compound, space group, case, theory, remark, result
hexagonal FeGe, P6/mmm, "(10-11) surface, 4.8 Å film", HSE12s, -, D(E) averaged from about 0.2 eV below to about 0.2 eV above EF 0.338 states/eV per atom; spin polarisation of the electronic states near the Fermi level 51.87 %; maximum spin magnetic moment on a single atom 3.058 Bohr magnetons
cubic MgCu4Sn, "F-43m, no. 216", "Pb-on-Sn substitution, 1-in-4 replacement", DFT (r2SCAN), -, D(E) averaged from about 0.4 eV below to about 0.4 eV above EF 0.192 states/eV per atom
rocksalt zirconium carbide, -, "Co-on-Zr substitution, 1-in-16 replacement", DFT (PBEsol), -, substitution energy E_sub 5.67 eV
A15 V3Sn, "Pm-3n, no. 223", "Re-on-vanadium substitution, 1-in-24 replacement", DFT (PBEsol), -, D(E) averaged from about 0.4 eV below to about 0.4 eV above EF 1.264 states/eV per atom
tetragonal Ti4Ag3AuZn8, "I4/mmm, no. 139", -, SOGGA, doubtful: it includes the strain energy of another functional's geometry, ΔH_mix relative to TiAuZn2 (P4/mmm) and TiAgZn2 (P4/mmm) 8.559 meV per atom
La2Ir3Ga, R-3m, "Ni substituting for Ir, 1 in 12", BEEF-vdW, -, D(E) averaged from about 0.4 eV below to about 0.4 eV above EF 0.565 states/eV per atom
rhombohedral RbAu3Sn, "R3m, no. 160", -, revTPSS, -, D(E) averaged from about 0.4 eV below to about 0.4 eV above EF 0.201 states/eV per atom
Ca2Pt4Zn3Sn, P-4m2, "Li substituting for Zn (5-fold site), 1 in 12", DFT (r2SCAN), -, cell parameter a 4.245 Å; c lattice constant 10.69 Å; average distance from the dopant site to its 5 nearest neighbors 2.481 Å; relative change in volume per atom -0.146 %